With hybrid DFT (HSE06), we obtain for a near-interface C dangling bond with three Si neighbours in SiO2 on the polar 4H-SiC surfaces (0.8 Å into the 4H-SiC from interface 2, the C face, (000-1), of 4H-SiC against SiO2, total charge +1, reaction: C-H + H in a bond of the channel → bare C + H2) (remark: one path at one site in one model; an end point may not be fully relaxed; more than one step, with one saddle converged; the path dips below its start; this method missed its lab check) an Ea (forward) of 2.11 eV.
With HISS, we obtain for regular Al-O bond near the a-Al2O3/a-SiO2 interface (0.6 Å into the amorphous Al2O3 from interface 1, total charge 0, reaction: Al-O + H2O → Al-OH + H-O) (remark: one path at one site in one model; the bonds that change differ from those named; an end point may not be fully relaxed; more than one step, with one saddle converged; not checked against measurements) an Ea (forward) of 1.23 eV.
Calculations on V_O near the a-HfO2/1L-MoS2 interface (3.1 Å into the amorphous HfO2 from interface 1, total charge +1, reaction: H in the O vacancy → the vacancy + H on a nearby anion) with HISS (remark: one path at one site in one model; not checked against measurements) yield an Ea (forward) of 2.65 eV.
Calculations on an Ga3≡N• dangling bond near the SiO2/GaN(1-100) interface (0.7 Å into the GaN from interface 2, total charge 0, reaction: N• + H2 → N-H + H) with HISS (remark: one path at one site in one model; not checked against measurements) yield an Ea (forward) of 0.30 eV, a reverse barrier of 0.76 eV and a reaction energy of -0.47 eV.
With DFT (r2SCAN), we obtain for host O atom near the interface of a-Al2O3 on a-InGaZnO4 (6.4 Å into the amorphous InGaZnO4 from interface 1, total charge +1, reaction: among the atoms of O-H, a step that breaks In-O, Zn-O and O-H and forms Zn-O and O-H) (remark: one path at one site in one model; a more direct path may be much lower; not checked against measurements) an Ea (forward) of 0.72 eV and a reverse barrier of 0.39 eV.
Calculations on an O vacancy near the interface of amorphous HfO2 on amorphous InGaZnO4 (2.6 Å into the amorphous InGaZnO4 from interface 2, total charge +1, reaction: H in the O vacancy → the vacancy + H on a nearby anion) with hybrid DFT (HSE06) (remark: one path at one site in one model; not checked against measurements) yield an Ea (forward) of 1.65 eV, a reverse barrier of 1.54 eV and a reaction energy of 0.11 eV.
Calculations on a near-interface Si dangling-bond defect (two Ge neighbors, one O neighbor) in HfO2/SiO2/strained Si0.75Ge0.25(001) (lattice-matched in plane to Si) (0.4 Å into the Si0.75Ge0.25 from interface 4, the lower (001) face of Si0.75Ge0.25 against SiO2, total charge -1, reaction: Si-H + H in a bond of the channel → bare Si + H2) with hybrid DFT (HSE06) (remark: one path at one site in one model; the bonds that change differ from those named; this method missed its lab check) yield an Ea (forward) of 1.52 eV.
Calculations on a silicon dangling bond back-bonded to three nitrogen atoms near the interface of Si3N4 on polar GaN faces (5.1 Å into the amorphous Si3N4 from interface 2, the N face, (000-1), of GaN against Si3N4, total charge 0, reaction: among the atoms of Si-H + NH3, a step that breaks Si-H, Si-H and N-H and forms Si-H, Si-H and H-N) with hybrid DFT (HSE06) (remark: one path at one site in one model; a more direct path may be much lower; not checked against measurements) yield an Ea (forward) of 1.87 eV and a reverse barrier of 1.87 eV.
Calculations on a germanium dangling bond with two Si back-bonds and one Ge back-bond near the SiO2/Si0.75Ge0.25(001) interface, Si0.75Ge0.25 relaxed (0.9 Å into the Si0.75Ge0.25 from interface 1, total charge 0, reaction: Ge• + H2 → Ge-H + H) with hybrid DFT (HSE06) (remark: one path at one site in one model; the released atom ends up bonded, not free; an end point may not be fully relaxed; this method missed its lab check) yield an Ea (forward) of 1.24 eV, a reverse barrier of 0.48 eV and a reaction energy of 0.77 eV.
Calculations on V_O near the a-Al2O3/a-In3GaZn2O8 interface (1.3 Å into the amorphous In3GaZn2O8 from interface 1, total charge +1, reaction: H in the O vacancy → the vacancy + H on a nearby anion) with hybrid DFT (HSE06) (remark: one path at one site in one model; not checked against measurements) yield an Ea (forward) of 1.38 eV, a reverse barrier of 1.00 eV and a reaction energy of 0.38 eV.
With DFT (r2SCAN), we obtain for V_O near the a-HfO2/a-In2O3 interface (2.4 Å into the amorphous In2O3 from interface 1, total charge +2, reaction: H in the O vacancy + H on a nearby anion → the vacancy + H2) (remark: one path at one site in one model; may include a change elsewhere in the stack; the reactants have a lower arrangement; not checked against measurements) an Ea (forward) of 1.13 eV and a reaction energy of 0.94 eV.
Calculations on a Si dangling bond (backed by three Si, a centre of the Pb family) near the interface of Si(110)/SiO2 interface (0.7 Å into the Si from interface 2, total charge 0, reaction: Si• + H2 → Si-H + H) with hybrid DFT (HSE06) (remark: one path at one site in one model; the bonds that change differ from those named; the released atom ends up bonded, not free; this method missed its lab check) yield an Ea (forward) of 0.96 eV, a reverse barrier of 0.61 eV and a reaction energy of 0.35 eV.
With HISS, we obtain for a Ge dangling bond (backed by two Si and one Ge) near the interface of SiO2 on relaxed Si0.25Ge0.75(001) (1.4 Å into the Si0.25Ge0.75 from interface 1, total charge 0, reaction: Ge• + HF → Ge-F + H) (remark: one path at one site in one model; the released atom ends up bonded, not free; not checked against measurements) an Ea (forward) of 1.91 eV, a reverse barrier of 1.48 eV and a reaction energy of 0.43 eV.
Calculations on host O atom near the interface of a-Al2O3 on a-InGa3Zn2O8 (0.3 Å into the amorphous InGa3Zn2O8 from interface 1, total charge +1, reaction: O-H → H on another O, sought towards the channel's middle) with DFT (r2SCAN) (remark: one path at one site in one model; not checked against measurements) yield an Ea (forward) of 0.34 eV, a reverse barrier of 0.68 eV and a reaction energy of -0.34 eV.
Calculations on a near-interface As dangling bond with two As-Ga back bonds in Al2O3/As-terminated GaAs(001) (0.7 Å into the GaAs from interface 1, the upper As-terminated (001) face of GaAs against Al2O3, total charge +1, reaction: As-H + H in a bond of the channel → bare As + H2) with DFT (r2SCAN) (remark: one path at one site in one model; the bonds that change differ from those named; an end point may not be fully relaxed; a higher saddle may be missing; more than one step, with one saddle converged; the path dips below its start; the reactants have a lower arrangement; not checked against measurements) yield an Ea (forward) of 0.70 eV.
With r2SCAN+rVV10, we obtain for regular Ge-Ge bond near the GeO2/Ge(001) interface (1.1 Å into the Ge from interface 1, total charge 0, reaction: among the atoms of Ge-Ge + NH3, a step that breaks Ge-Ge, Ge-Ge, Ge-N and N-H and forms Ge-H, Ge-N and Ge-H) (remark: one path at one site in one model; a more direct path may be much lower; not checked against measurements) an Ea (forward) of 3.11 eV and a reverse barrier of 0.52 eV.
With DFT (r2SCAN), we obtain for a threefold-coordinated Si atom with one dangling bond and three Si neighbours, near the interface between HfO2 and Si(001) (0.7 Å into the Si from interface 2, the lower (001) face of Si against HfO2, total charge +1, reaction: Si-H + H on an anion → bare Si + H2) (remark: one path at one site in one model; may include a change elsewhere in the stack; the same calculation in HSE06 missed its lab check) an Ea (forward) of 1.78 eV, a reverse barrier of 0.07 eV and a reaction energy of 1.72 eV.
With DFT (r2SCAN), we obtain for a regular O atom near the interface of amorphous Al2O3 on amorphous InGaZn4O7 (0.7 Å into the amorphous Al2O3 from interface 1, total charge +1, reaction: O-H → H on another O, sought towards the channel's middle) (remark: one path at one site in one model; not checked against measurements) an Ea (forward) of 0.03 eV, a reverse barrier of 0.35 eV and a reaction energy of -0.32 eV.
With hybrid DFT (HSE06), we obtain for V_O near the a-SiO2/a-InGaZnO4 interface (5.9 Å into the amorphous SiO2 from interface 2, total charge +1, reaction: Si-H-Si → Si-Si + H on a nearby anion) (remark: one path at one site in one model; not checked against measurements) an Ea (forward) of 2.22 eV, a reverse barrier of 1.92 eV and a reaction energy of 0.30 eV.
With hybrid DFT (HSE06), we obtain for V_O near the orthorhombic HfO2(100)/amorphous SiO2 interface (0.7 Å into the orthorhombic HfO2 from interface 1, total charge 0, reaction: among the atoms of the O vacancy + H2, a step that breaks O-Si and forms Hf-O and Hf-H) (remark: one path at one site in one model; a more direct path may be much lower; the start was held apart, and is no minimum; a doubtful saddle; no saddle lies above both ends; not checked against measurements) an Ea (forward) of 0.00 eV.
With DFT (r2SCAN), we obtain for a threefold-coordinated As with a dangling bond, bonded to one As, one Ga and one In, near the interface of Al2O3 on the As-terminated In0.5Ga0.5As(001) surface (1.4 Å into the In0.5Ga0.5As from interface 2, the lower As-terminated (001) face of In0.5Ga0.5As against Al2O3, total charge 0, reaction: As-H → bare As + H in a nearby bond) (remark: one path at one site in one model; the bonds that change differ from those named; the reactants have a lower arrangement; not checked against measurements) an Ea (forward) of 0.55 eV and a reaction energy of -0.80 eV.
With hybrid DFT (HSE06), we obtain for a regular O atom near the interface of amorphous HfO2 on amorphous In3GaZn2O8 (5.5 Å into the amorphous HfO2 from interface 1, total charge +1, reaction: O-H → H on another O, sought towards the channel's middle) (remark: one path at one site in one model; not checked against measurements) an Ea (forward) of 0.31 eV.
Calculations on an O vacancy near the interface of Hf0.5Zr0.5O2/SiO2 on Si(001) (0.9 Å into the amorphous SiO2 from interface 2, the first interface of SiO2 with Hf0.5Zr0.5O2, total charge +1, reaction: H in the O vacancy → the vacancy + H on a nearby anion) with HISS (remark: one path at one site in one model; not checked against measurements) yield an Ea (forward) of 3.12 eV, a reverse barrier of 0.81 eV and a reaction energy of 2.31 eV.
With HISS, we obtain for an N DB with two Si back bonds near the Si2N2O/(001) Si interface (0.9 Å into the amorphous Si2N2O from interface 1, total charge -1, reaction: N-H + H in a bond of the channel → bare N + H2) (remark: one path at one site in one model; the bonds that change differ from those named; not checked against measurements) an Ea (forward) of 1.72 eV, a reverse barrier of 0.92 eV and a reaction energy of 0.80 eV.